First-principles data

## Ta2Ga in I4/mmm, on the lattice of Ta2Cd
LAK results
density of states within about 0.2 eV of the Fermi level: 0.854 states/eV per atom
mean Fermi velocity: 3.751 10⁵ m/s

## LiNbO3-type zinc metastannate, (11-20)-plane biaxial strain: +1.5%
PBEsol+D3 results
computed smallest direct gap: 1.174 eV
experiment: unstrained ZnSnO3 (R3c): band gap 3.4 eV

## SnNiAuAg in P3m1, No. 156, under 10 GPa pressure
DFT (r2SCAN) results
change in volume: -8.406 %

## Au2ZnGa3 in Pn-3m
r2SCAN+SOC results
computed band gap: 0.00 eV

## AuAgIr8 in P2/m, No. 10
hybrid DFT (HSE06) results
computed band gap: 0.00 eV

## TlIH6 in R-3m
DFT-LDA results
remark: doubtful: it includes the strain energy of another functional's geometry
energy of formation: 0.41 eV/atom

## In6AuNiCoPd in Pm, No. 6, (001)-plane biaxial strain: -1.5%
TM results
density of states within about 0.2 eV of the Fermi level: 0.370 states/eV per atom

## CdRbCl2Br in P4/mmm, No. 123, +2% uniaxial strain parallel to [001]
r2SCAN+D3(BJ) results
mean electron mass: 0.25 m_e

## SrFeSb2O6 in R3
hybrid DFT (HSE06) results
remark: doubtful: the run may have ended in a false, metastable or unconverged electronic or spin state
computed band gap: 0.00 eV

## IrFe2Mn3Si6 in C2/m, No. 12
DFT-LDA results
remark: doubtful: it includes the strain energy of another functional's geometry
energy of formation: -0.55 eV/atom

## Cu2BaO2 in I41/amd, No. 141, same cell size and shape as SrCu2O2
hybrid DFT (HSE06) results
mean distance to the nearest neighbour: 1.951 Å
mean distance from the Ba site to its 6 nearest neighbours: 2.669 Å

## Sn2Ru3Nb2 in R3m, No. 160
AM05 results
remark: doubtful: the gap is so narrow that the bands may be crossed or inverted
computed smallest direct gap: 0.603 eV

## Ag3W in Pm-3m, No. 221
WC results
density of states within about 0.2 eV of the Fermi level: 2.125 states/eV per atom
mean Fermi velocity: 1.775 10⁵ m/s

## ScGeNO2 in Imma, No. 74, same cell size and shape as ScTiNO2
DFT (r2SCAN) results
hole mass (harmonic mean over directions): 0.693 m_e
median energy of the optical transitions: 6.025 eV

## Fe4CuPd2Ni in P4/mmm
MACE-MPA-0 (machine-learned potential) results
energy of formation: 0.01 eV/atom

## Al4NAs3 in Amm2, at 6 GPa
DFT (PBEsol) results
volume: 17.9 Å³/atom

## Al6Ga2Mn in P-62m, No. 189, -1% uniaxial strain parallel to [0001]
hybrid DFT (HSE06) results
density of states within about 0.2 eV of the Fermi level: 0.216 states/eV per atom
energy relative to the unstrained cell: 0.692 meV/atom
uniaxial stress, positive in tension: -1.434 GPa

## U3Sb4 in I-43d, No. 220
MS1 results
net moment: 0.86 μB/atom
experiment: saturation moment per atom 0.669 μB (Th3P4 type)

## B2 nickel monoaluminide
DFT (r2SCAN) results
elastic Debye temperature: 545.4 K

## Ge in P43212
DFT (PBEsol) results
hole mass (harmonic mean over directions): 0.172 m_e
experiment: Ge (diamond, Fd-3m): hole mass 0.37 m_e (300 K)

## In4Ni4Ru3FeMn4 in P-43m, No. 215
AM05 results
density of states within about 0.4 eV of the Fermi level: 0.912 states/eV per atom
spin polarisation near the Fermi level: 13.85 %
largest spin moment on one atom: 3.311 μB

## Ti6Al2O in Fm-3m
DFT-LDA results
remark: doubtful: it includes the strain energy of another functional's geometry
energy of formation: -0.94 eV/atom

## NbTaK2O6 in R3m, No. 160
RS-DDH results
computed smallest direct gap: 3.966 eV

## AgMgP in P4/nmm, No. 129
hybrid DFT (HSE06) results
energy of formation: -0.33 eV/atom